First-principles data

With HSE06+D3, we obtain for Al2O2(CO3) (P-1) a ΔEf of -2.47 eV per atom. With HSE, we obtain for Sr5GeAs2 (Pnma) a ΔEf of -0.99 eV per atom. When V2O5 (Pmmn) is measured, the formation enthalpy is -370.6 kcal/mol (298.15 K). With r2SCAN+U+rVV10, we obtain for V2O5 (P21/m) a ΔEf of -2.24 eV per atom. With r²SCAN, we obtain for NbO2F (Cmcm) a ΔEf of -2.97 eV per atom. Calculations on CaBiO5P (P2_1/c) with r2SCAN+rVV10 yield a ΔEf of -2.54 eV per atom. Calculations on MnRbO2 (I-42d) with r2SCAN+U yield a ΔEf of -1.79 eV per atom. Calculations on Pd12Co3Ti4Sc (P4mm) with r²SCAN yield a ΔEf of -0.59 eV per atom. Calculations on WNbInN4 (C2) with r²SCAN yield a ΔEf of -0.57 eV per atom. With r2SCAN+rVV10, we obtain for HgReCl6 (C2) a ΔEf of -0.89 eV per atom. With HSE, we obtain for V2GaO6 (Cm) a ΔEf of -2.29 eV per atom. Calculations on Ta4Co8CuAl3 (Pm-3m) with r²SCAN yield a ΔEf of -0.38 eV per atom. Calculations on Tc3WC2 (P-6m2) with r²SCAN yield a ΔEf of -0.06 eV per atom. With r2SCAN+rVV10, we obtain for ZrPb3O5 (Pca2_1) a ΔEf of -2.08 eV per atom. With r²SCAN, we obtain for TiSi3 (Cmcm) a ΔEf of -0.19 eV per atom. With r2SCAN+rVV10, we obtain for NiZnLa2S5 (Pnma) a ΔEf of -1.61 eV per atom. Calculations on Sn2RuY (Cmcm) (treated as non-magnetic) with r²SCAN yield a ΔEf of -0.56 eV per atom.